Calculated properties

r2SCAN gives triclinic Sr<sub>2</sub>UVS<sub>6</sub> (strontium uranium vanadium sulfide) [P-1] a V NQCC (absolute value) of 6.83 MHz and a highest-frequency V NQR line of 1.35 MHz.
r2SCAN predicts that tetragonal intermetallic HfZrMoPd [P4mm] has a Zr NQCC (absolute value) of 11.0 MHz, a highest-frequency Zr NQR line of 3.29 MHz, a V<sub>zz</sub> at the Mo nucleus of 8.96 ×10²¹ V/m², a Mo-site field-gradient asymmetry parameter of 0.00, a Mo NQCC (absolute value) of 4.77 MHz and a highest-frequency Mo NQR line of 1.43 MHz.
r2SCAN predicts that tetragonal Bi<sub>2</sub>CmO<sub>4</sub>At [P4/mmm] has an O NQCC (absolute value) of 4.37 MHz, a highest-frequency O NQR line of 1.20 MHz, a V<sub>zz</sub> at the At nucleus of 26.8 ×10²¹ V/m² and an At-site field-gradient asymmetry parameter of 0.00.
r2SCAN gives hexagonal intermetallic LaMgPd [P-62m] a Mg NQCC (absolute value) of 2.54 MHz and a highest-frequency Mg NQR line of 0.751 MHz.
r2SCAN gives orthorhombic ordered Hf<sub>0.5</sub>Zr<sub>0.5</sub>Ga [Amm2] a Zr NQCC (absolute value) of 8.04 MHz and a highest-frequency Zr NQR line of 2.27 MHz.
r2SCAN predicts that tetragonal Sm<sub>2</sub>Ti<sub>2</sub>O<sub>5</sub>S<sub>2</sub> [I4/mmm] has a S NQCC (absolute value) of 1.96 MHz and a highest-frequency S NQR line of 0.979 MHz.
r²SCAN+U+rVV10 predicts that KMnAsCl6 [P312] has a Mn NQCC (absolute value) of 1.89 MHz, a highest-frequency Mn NQR line of 0.567 MHz, a V<sub>zz</sub> at the As nucleus of -0.027 ×10²¹ V/m², an As-site field-gradient asymmetry parameter of 0.45, an As NQCC (absolute value) of 0.199 MHz and a highest-frequency As NQR line of 0.103 MHz.
r2SCAN gives monoclinic intermetallic Zr<sub>2</sub>Ni<sub>6</sub>Zn [C2/m] a Zn NQCC (absolute value) of 12.3 MHz and a highest-frequency Zn NQR line of 3.43 MHz.
r²SCAN+rVV10 gives tetragonal La<sub>4</sub>ZrP<sub>5</sub> (lanthanum zirconium phosphide) [I4] a Zr NQCC (absolute value) of 35.2 MHz and a highest-frequency Zr NQR line of 10.6 MHz.
r2SCAN predicts that SrZn2InSn [I4mm] has a Zn NQCC (absolute value) of 9.46 MHz, a highest-frequency Zn NQR line of 2.84 MHz, a V<sub>zz</sub> at the In nucleus of 1.52 ×10²¹ V/m², an In-site field-gradient asymmetry parameter of 0.00, an In NQCC (absolute value) of 28.3 MHz and a highest-frequency In NQR line of 4.72 MHz.
r2SCAN predicts that Na2RuH2F8 [C2/m] has a Ru NQCC (absolute value) of 250 MHz, a highest-frequency Ru NQR line of 72.8 MHz, a V<sub>zz</sub> at the H nucleus of 3.22 ×10²¹ V/m², a H-site field-gradient asymmetry parameter of 0.00, a H NQCC (absolute value) of 0.223 MHz and a highest-frequency H NQR line of 0.167 MHz.
r²SCAN+rVV10 gives orthorhombic K<sub>4</sub>OBrCl [Cmcm] a Br NQCC (absolute value) of 19.3 MHz, a highest-frequency Br NQR line of 9.71 MHz, a V<sub>zz</sub> at the Cl nucleus of -0.95 ×10²¹ V/m², a Cl-site field-gradient asymmetry parameter of 0.23, a Cl NQCC (absolute value) of 1.88 MHz and a highest-frequency Cl NQR line of 0.948 MHz.
r2SCAN predicts that hexagonal ZrMn<sub>6</sub>Sn<sub>4</sub>Ge<sub>2</sub> (zirconium manganese tin germanide) [P6/mmm] has a Mn NQCC (absolute value) of 34.2 MHz, a highest-frequency Mn NQR line of 9.40 MHz, a V<sub>zz</sub> at the Ge nucleus of -7.91 ×10²¹ V/m², a Ge-site field-gradient asymmetry parameter of 0.00, a Ge NQCC (absolute value) of 37.5 MHz and a highest-frequency Ge NQR line of 6.24 MHz.
r2SCAN predicts that tetragonal K<sub>2</sub>OsO<sub>2</sub>Cl<sub>4</sub> [I4/mmm] has an O NQCC (absolute value) of 5.75 MHz, a highest-frequency O NQR line of 1.73 MHz, a V<sub>zz</sub> at the Cl nucleus of 19.8 ×10²¹ V/m², a Cl-site field-gradient asymmetry parameter of 0.02, a Cl NQCC (absolute value) of 39.2 MHz and a highest-frequency Cl NQR line of 19.6 MHz.
r²SCAN+rVV10 gives C11H19Cl2NO3RuS2 [P-1] a Ru NQCC (absolute value) of 71.4 MHz and a highest-frequency Ru NQR line of 19.1 MHz.
r²SCAN+rVV10 predicts that CuC4N10H10Br2 [P-1] has a Br NQCC (absolute value) of 193 MHz and a highest-frequency Br NQR line of 97.3 MHz.
r2SCAN predicts that tetragonal SrPdGe (strontium palladium germanide) [I4<sub>1</sub>md] has a Pd NQCC (absolute value) of 158 MHz, a highest-frequency Pd NQR line of 45.9 MHz, a V<sub>zz</sub> at the Ge nucleus of -6.06 ×10²¹ V/m², a Ge-site field-gradient asymmetry parameter of 0.36, a Ge NQCC (absolute value) of 28.7 MHz and a highest-frequency Ge NQR line of 4.74 MHz.
r2SCAN predicts that tetragonal Ca<sub>2</sub>ScPt<sub>7</sub>As<sub>3</sub> (calcium scandium platinum arsenide) [I-4m2] has a Sc NQCC (absolute value) of 1.22 MHz and a highest-frequency Sc NQR line of 0.260 MHz.
r2SCAN gives Na2DyMoO4(PO4) [Ibca] a Mo NQCC (absolute value) of 2.64 MHz, a highest-frequency Mo NQR line of 0.739 MHz, a V<sub>zz</sub> at the P nucleus of 1.40 ×10²¹ V/m² and a P-site field-gradient asymmetry parameter of 0.14.
r2SCAN predicts that tetragonal intermetallic Nb<sub>2</sub>Ru<sub>3</sub>In [P4/mmm] has an In NQCC (absolute value) of 85.6 MHz and a highest-frequency In NQR line of 14.3 MHz.
r2SCAN predicts that HfZrC2 [P4/mmm] has a Zr NQCC (absolute value) of 0.657 MHz and a highest-frequency Zr NQR line of 0.197 MHz.
r2SCAN gives Sc10Ga3Bi3 [P-62m] a Bi NQCC (absolute value) of 279 MHz and a highest-frequency Bi NQR line of 46.5 MHz.
r²SCAN+U predicts that CaMn2O6 [C2/m] has a Mn NQCC (absolute value) of 20.7 MHz and a highest-frequency Mn NQR line of 6.12 MHz.
r²SCAN+rVV10 predicts that orthorhombic C<sub>7</sub>H<sub>6</sub>BrCl [Pna2<sub>1</sub>] has a Cl NQCC (absolute value) of 66.9 MHz and a highest-frequency Cl NQR line of 33.5 MHz.